the elementary step *CH3CCH2 → *CH3CCH + *H on the Si/Ti-terminated (131) facet of TiSi2 (C54 structure, a < b < c) was studied in optB88-vdW//rev-vdW-DF2 (remark: not checked against measurements), where its reaction energy at infinite separation of the adsorbed species equals -0.12 eV.
A Zn atom (bonded to 4 O at 1.98 to 2.07 Å) in amorphous Ga-Zn oxide (Ga:Zn = 1:5) (defect-free, quenched sample 6) was studied in LAK on r²SCAN geometries (remark: such values missed their lab check; a learned potential made the glass), where its electric quadrupole interaction constant C_Q(⁶⁷Zn) equals 14.4 MHz.
Within LDA + Kubo-Greenwood on PBEsol geometries, disorder due to antisite defects in OsSi (Pm-3m) (long-range order parameter 0.75, where 1 is ordered and 0 random, begun with parallel moments, atoms at rest, averaged over directions, two spin channels in parallel) (remark: not checked against measurements; the true value may be far higher, owing to localization; run without spin, though such a defect may be magnetic; spin-orbit coupling, which is left out, would probably raise it; the lattice partly rebuilt itself on relaxing; relaxed without spin) is found to have a residual resistivity ρ0 of 287 μΩ·cm.
Within r2SCAN meta-GGA, Hf0.5Zr0.5O2 in the polar orthorhombic Pca2_1 structure with La replacing 6.25% of the cations and O vacancies on 1.56% (compensating) and 1.56% (uncompensated) of the O sites (stress-free, one quasi-random Hf15Zr15La2O62 cell, uniform polarization reversal through the tetragonal structure) (remark: not checked against measurements; an electronic state is unsure) is found to have a reaction energy of polarization switching, E_final − E_initial, without dopant rearrangement of 48.7 meV per formula unit.
Within r²SCAN+rVV10 on rev-vdW-DF2 geometries, an ordered monolayer of the amine C18H39N (R-NH2 → RNH2*, R = octadecyl) on bare Ni(111) (5.5 molecules per nm², 2 per cell) (remark: not checked against measurements) is found to have a grafting energy per molecule from the vapour onto the ungrafted surface (favourable when negative) of -2.32 eV and a work function of the surface without the monolayer of 5.01 eV.
Within RPBE on r²SCAN geometries, the recoil ejection of Al from the surface of bare a-Al2O3 (kick along the outward normal to the Al atom, which has 4 Al-O bonds to the surface and lies 1.23 Å below the highest atom, 1.11 nm² cell at 0 K) (remark: not checked against measurements; a learned potential made the glass) is found to have a vertical dissociation energy for removing a neutral aluminum atom at fixed geometry of 13.72 eV.
Fe incorporated on the Ga sublattice neighboring C incorporated on the O sublattice (Fe_Ga–C_O) in beta-Ga2O3 (charge +1, spin 2, on the Ga site with 6 O at a mean 2.00 Å and the O site with 3 Ga at a mean 1.87 Å, about Cs symmetry, nucleus: Ga with 4 O at 1.83 to 1.86 Å, 3.35 Å from the atom with the most spin, mean of 2 alike) was studied in r²SCAN on HSE06 geometries (remark: may be spin-contaminated; the isotropic part lacks core polarization; in a test radical the isotropic part was over 25% off the all-electron value), where its isotropic hyperfine parameter a(⁶⁹Ga) equals 10.6 MHz and its dipolar hyperfine coupling T(⁶⁹Ga) (A∥ = A_iso + 2T) equals 1.02 MHz.
amorphous indium tungsten oxide (In:W = 14:1 in atomic ratio) with interstitial hydrogen was studied in HSE06 (relaxed in HSE06) (remark: a learned potential made the glass; not checked against measurements; the RPA puts such levels lower in energy; single trapped electrons weren't searched, and may be lower in hybrids; some of its traps are shallow in r2SCAN, and may ionise in a larger cell), where its standard deviation over samples of the +1/-1 transition level, between each charge's most stable site equals 0.16 eV.
Within G0W0@ωB97X-D3(BJ)//ωB97X-D3(BJ), gaseous SiMe2(OMe)2 (name: dimethoxydimethylsilane) (remark: not checked against measurements) is found to have a vertical ionization energy from occupied level 14 (counted from the HOMO, degenerate levels as one) of 22.2 eV, a vertical ionization energy from occupied level 15 (counted from the HOMO, degenerate levels as one) of 22.4 eV, a vertical ionization energy from occupied level 16 (counted from the HOMO, degenerate levels as one) of 23.1 eV and a vertical ionization energy from occupied level 17 (counted from the HOMO, degenerate levels as one) of 31.0 eV.
Within r²SCAN+rVV10, polar orthorhombic (Pca21) Hf0.5Zr0.5O2 with La on 12.5% of the cation sites and Mo on 6.25% of the cation sites (stress-free, one quasi-random Hf13Zr13La4Mo2O64 cell) is found to have an average dynamical charge of La, Born (transverse) of 4.36 e, an average dynamical charge of Hf, Born (transverse) of 5.30 e, an average dynamical charge of Zr, Born (transverse) of 5.36 e, an average dynamical charge of Mo, Born (transverse) of 6.08 e and an average dynamical charge of O, Born (transverse) of -2.63 e.
Within rev-vdW-DF2//r²SCAN+rVV10, the etch step *PH + HCl(g) → Cl (on 1 In) + *PH-H (HCl splitting its H-Cl bond; once the site has reacted with 1 HCl) on InP(110) (clean surface) (1.47 nm² cell) (remark: not checked against measurements) is found to have an adsorption energy E_ads before reaction (negative = exothermic) of -0.80 eV and a reaction energy from separated reactants to product of -0.49 eV.
Within rev-vdW-DF2, an ordered monolayer of the carboxylic acid C13H26O2 (R-COOH → RCOO* + ½ H2, R = dodecyl) on bare CoSi2(111), ending in a Si-Co-Si trilayer (3.28 molecules per nm², 2 per cell) is found to have a tail gauche bond count of 0 per cell, a ⟨N_bonds⟩ (molecule–surface) of 2 per molecule, an average length of the bonds between the molecule's oxygen and surface silicon of 1.83 Å and an adsorbate–surface O–Co bond length of 2.00 Å.